First-principles data

Q: What does PBEsol give for a (110) film of Ca2YZn3 (approximately 8 Å thick, with Sr on the outermost Ca sites)?
A: The mean nearest-neighbour (NN) spacing is 3.011 angstrom, the thickness between the outermost atoms is 5.832 angstrom and the nearest-neighbor distance between a substituted site and the rest of the film is 3.209 angstrom.

Q: What does PBEsol give for rubidium hexachlorotellurate (space group I4/m, no. 87)?
A: The electron effective mass m* is 0.60 m_e.

Task: estimate the optB88-vdW+SOC result for the point defect N_O (next to 1 Zr) in SrLa2ZrO6 (space group R3, no. 146) (x_N = 16.7%).
Answer: calculated widest gap in the density of states around EF 2.965 eV and calculated HOMO-LUMO gap 0.246 eV

Task: estimate the r²SCAN result for the Y2CoZn(1 1 0) surface (space group Fm-3m, no. 225) (4.8 Å slab).
Answer: surface energy γ 1.0 J m-2

Q: What does HSE06+D3 give for Bi3SbS2Se2Te2 (space group Pm, no. 6)?
A: The calculated band gap Eg is 0.8 eV.

Q: What does r²SCAN+rVV10 give for a sheet of P2WO8 (space group P-3m1) (1 layer)?
A: The calculated band gap Eg is 2.0 eV.

Q: What does r²SCAN give for the point defect Hf_i^{0} in Hf4AlC3 (space group P6_3/mmc, no. 194) (48 atoms/cell)?
A: The largest displacement of a host atom is 2.604 angstrom.

Task: estimate the r²SCAN result for strontium orthostannate (space group Cmce, no. 64).
Answer: heat of formation -2.6 eV/atom

Task: estimate the PBEsol result for the point defect Ti_Mg in chalcopyrite magnesium silicon phosphide (space group I-42d, no. 122) (1/8 substitution).
Answer: net spin magnetization integrated over the cell 1.932 μ_B and maximum local spin moment 1.130 μ_B

Task: estimate the LDA result for alpha-PbO2-type manganese(II) fluoride.
Answer: maximum local spin moment 4.816 μ_B
In the lab, MnF2 (rutile, P42/mnm) shows an ordered moment of 5 μB (for Mn).

Task: estimate the r²SCAN result for the point defect N_O (site 1 of 8) in HfNb2TiO8 (space group Pm, no. 6) (1/16 substitution).
Answer: substitution energy 2.1 eV

Task: estimate the HSE06 result for the V2CGe(11-20) surface (space group R3m, no. 160) (5.9 Å slab).
Answer: vacuum work function 4.0 eV

Q: What does HSE06 give for GaSeTe (space group P1, no. 1)?
A: The cell parameter a is 4.011 angstrom, the lattice parameter b is 6.090 angstrom, the cell length c is 7.296 angstrom, the mass density is 5.374 g/cm³, the mean nearest-neighbour (NN) spacing is 2.478 angstrom and the mean separation ⟨d⟩ between gallium and its 4 closest neighbors is 2.579 angstrom.

Q: What does r²SCAN give for the RaRhF6(11-20) surface (space group R-3m, no. 166) (11.4 Å slab)?
A: The mean nearest-neighbour (NN) spacing is 2.027 angstrom, the vertical distance between the film's topmost and bottommost nuclei is 10.24 angstrom and the minimum interatomic distance is 1.877 angstrom.

Q: What does PBEsol give for the point defect Sb_Ag in RhAgTe4 (space group P2/m, no. 10) (1/4 substitution)?
A: The substitution energy is 0.0 eV.

Q: What does r²SCAN give for the (11-20) surface of YNi2In (space group R-3m) (4.4 Å film)?
A: The near-Fermi-level density of states (DOS, window half-width ≈ 0.2 eV) is 0.607 states/eV per atom.

Q: What does r²SCAN give for Ta12OsRu3 (space group I4/mmm, no. 139)?
A: The near-Fermi-level density of states (DOS, window half-width ≈ 0.4 eV) is 0.487 states/eV per atom and the mixing enthalpy with respect to P4/mmm Ta3Ru and P4/mmm Ta3Os is -0.899 meV per atom.

Task: estimate the PET-OMat-S (machine-learned potential) result for MgY2Sc (space group P4mm, no. 99).
Answer: modulus of rigidity (Hill average) 19.35 GPa, E_Hill 49.84 GPa, C11 60.28 GPa, C12 24.35 GPa, C13 35.04 GPa and C33 44.34 GPa

Q: What does r²SCAN give for the MoInO4(0 0 1) surface (space group P2_1/c, no. 14) (3.6 Å slab)?
A: The valence band maximum below the vacuum level is 5.3 eV.

Task: estimate the LDA result for Rh2CoAl3 (space group P4/mmm).
Answer: near-Fermi-level density of states (DOS, window half-width ≈ 0.4 eV) 0.332 states/eV per atom and maximum local spin moment 0.000 μ_B

Q: What does HSEsol give for the Sc4TiIr5(1 1 0) surface (space group P4/mmm, no. 123) (8.7 Å slab) (remark: doubtful: it includes the strain energy of another functional's geometry)?
A: The surface energy γ is 2.3 J m-2.

Task: estimate the PBEsol result for the Ca4AgCuN2(0 1 0) surface (space group Amm2, no. 38) (3.5 Å slab).
Answer: valence band maximum below the vacuum level 2.6 eV

Q: What does r²SCAN give for the point defect v_Ag^{0} in Nb3Mo3AgAl (space group R3, no. 146) (32 atoms/cell)?
A: The average outward displacement of the defect's nearest neighbors is -0.053 angstrom and the largest displacement of a host atom is 0.292 angstrom.

Task: estimate the MACE-MPA-0 (machine-learned potential) result for KNaLa2Sn4O12 (space group I4/mmm, no. 139).
Answer: average volume per atom 14 Å³ per atom